Calculated properties

r²SCAN+rVV10 run on Rb2MgSnS4 in I-42m finished: weighted surface energy of the Wulff shape = 0.40 J m⁻², fractional area of the dominant set of symmetry-equivalent faces on the Wulff polyhedron = 50 %, flatness of the crystal's equilibrium form = 1, elongation of the Wulff shape = 2.07, Wulff crystal sphericity = 0.86, formation energy of a 5-nanometer particle = -1.159 eV per atom
r²SCAN+rVV10 run on orthorhombic PrC12Br2 in Cmme (remark: with most of the surface rearranged) finished: weighted surface energy of the Wulff shape = 0.39 J m⁻², fractional area of the dominant set of symmetry-equivalent faces on the Wulff polyhedron = 84 %, flatness of the crystal's equilibrium form = 12.94, elongation of the Wulff shape = 1.23, Wulff crystal sphericity = 0.37
r2SCAN meta-GGA run on tetragonal ScPt4 in P4/m finished: weighted surface energy of the Wulff shape = 1.90 J m⁻², flatness of the crystal's equilibrium form = 1, elongation of the Wulff shape = 1, Wulff crystal sphericity = 0.93, formation energy of a 5-nanometer particle = -0.642 eV per atom
r2SCAN meta-GGA run on tetragonal germanium oxide finished: weighted surface energy of the Wulff shape = 1.40 J m⁻², fractional area of the dominant set of symmetry-equivalent faces on the Wulff polyhedron = 27 %, flatness of the crystal's equilibrium form = 1, elongation of the Wulff shape = 1.6, Wulff crystal sphericity = 0.93, formation energy of a 5-nanometer particle = -1.713 eV per atom
r2SCAN meta-GGA run on hexagonal HfTiNbSnB5 in P-6m2 finished: weighted surface energy of the Wulff shape = 0.61 J m⁻², fractional area of the dominant set of symmetry-equivalent faces on the Wulff polyhedron = 83 %, flatness of the crystal's equilibrium form = 10.44, elongation of the Wulff shape = 1
r²SCAN+rVV10 run on CsSc10Hf4Te24 in C2/m finished: weighted surface energy of the Wulff shape = 0.28 J m⁻², fractional area of the dominant set of symmetry-equivalent faces on the Wulff polyhedron = 58 %, flatness of the crystal's equilibrium form = 3.1, elongation of the Wulff shape = 1.07, Wulff crystal sphericity = 0.70, formation energy of a 5-nanometer particle = -1.161 eV per atom
r²SCAN+rVV10 run on Ti2Si3Se in Cmcm finished: weighted surface energy of the Wulff shape = 0.87 J m⁻², fractional area of the dominant set of symmetry-equivalent faces on the Wulff polyhedron = 63 %, flatness of the crystal's equilibrium form = 3.77, elongation of the Wulff shape = 1.06, Wulff crystal sphericity = 0.69, formation energy of a 5-nanometer particle = -0.629 eV per atom
r2SCAN meta-GGA run on CsTa14W2Si16N40 in Amm2 finished: weighted surface energy of the Wulff shape = 0.29 J m⁻², fractional area of the dominant set of symmetry-equivalent faces on the Wulff polyhedron = 92 %, flatness of the crystal's equilibrium form = 19.01, Wulff crystal sphericity = 0.29